Calculated properties

rhombohedral Y2InAlS6 [#146]; DFT (PBEsol); static k value 18.6
monoclinic VBiO5 [#15]; DFT (PBEsol) (remark: doubtful); static k value 14.1
tetragonal hafnium(IV) selenide (HfSe2) [#122]; r2SCAN meta-GGA; static k value 7.2 [experimental value: HfSe2 (P-3m1): static permittivity = 38.2 (in the basal plane, infrared reflectivity)]
tetragonal Cs2SiCl5Br [#107], in the unit cell of Cs2GeCl5Br; DFT (PBEsol); static k value 6.0
tetragonal Na2CsNbO4 [#121], -1% equibiaxial strain in (001); r2SCAN+D3(BJ); static k value 6.2
tetragonal Al2Se5 [#87], -1% equibiaxial strain in (001); r2SCAN meta-GGA; static k value 22.1
double perovskite Ba2ScSbO6, +1.5% equibiaxial strain in (001); N12; static k value 25.3 [experimental value: unstrained Ba2ScSbO6 (tetragonal): static permittivity = 24.3 (at 1 MHz)]
monoclinic Mg2Cd3SeS4 [#8]; DFT (PBEsol); static k value 8.5
Na2H2SSe [Pm]; r2SCAN meta-GGA; static k value 7.9
tetragonal cadmium monosulfide (CdS) [#136]; r2SCAN+D4; static k value 8.4 [experimental value: CdS (P63mc): static permittivity = 9.1]
tetragonal MgCdSe2 [#115], -1.5% equibiaxial strain in (100); DFT (PBEsol) (remark: doubtful); static k value 8.8
orthorhombic RbO2Cl [#63], -0.5% equibiaxial strain in (001); DFT (PBEsol); static k value 6.6